crystal  symmetry  functional  remark  net magnetic moment μ [μB per atom]
InZr2SiN5  Pnma, No. 62  r2SCAN  -  0.0
Sc2GaTiO6  R-3, No. 148  r2SCAN+U  -  0.0
Au3IrOF4  P-3  r2SCAN  the magnetic order is undecided  0.1
Nb7B2  I4/mmm, No. 139  r2SCAN  -  0.0
aluminum fluoride  Pm-3m, No. 221  r2SCAN+rVV10  -  0.0
La5Mn3N8  Cmcm  r2SCAN  -  0.0
B34O9S28  P1, No. 1  r2SCAN+rVV10  -  0.0
Ca4Ga2SnN6  C2/m, No. 12  r2SCAN  -  0.0
ThGaSi  Imma, No. 74  r2SCAN  -  0.0
Ca2Fe6O11  R-3m  HSE06  -  0.0
MgV2O3  P-3m1  r2SCAN+U  -  0.0
Fe2WO6  Cmc2_1, No. 36  r2SCAN+U  -  0.0